| Formula | Space group | Functional | Result |
|---|---|---|---|
| La327-2222 | Cmcm | r²SCAN+U | electrons per atom (filled shells, La 5d) 1.2; band centre from the Fermi level (filled shells, La 5d) -3.57 eV; electrons per atom (filled shells, La 4f) 0.2; band centre from the Fermi level (filled shells, La 4f) -2.70 eV; electrons per atom (filled shells, Ni 3d) 8.1; band centre from the Fermi level (filled shells, Ni 3d) -3.79 eV |
| rhombohedral Ba3MnThS6 | R-3c | r²SCAN+rVV10 | band centre from the valence band top (filled shells, Th 5f) -1.91 eV; electrons per atom (filled shells, S 3p) 5.1; band centre from the valence band top (filled shells, S 3p) -2.33 eV |
| rhombohedral Sr3Pd2Pt7 | R-3m | DFT-r2SCAN | colour CIELAB (L*) 83; colour CIELAB (a*) -2; colour CIELAB (b*) 5; colour CIELAB (C*) 6 |
| monoclinic RbSrZnBr5 | C2/c | DFT-HSE06 | theoretical least direct gap 5.08 eV; theoretical band gap with spin-orbit coupling 4.95 eV; theoretical least direct gap with spin-orbit coupling 4.95 eV |